DFT results

compound, symmetry, functional, compression modulus [GPa]
K3TaNb2B6O18, No. 2, DFT (r2SCAN), 58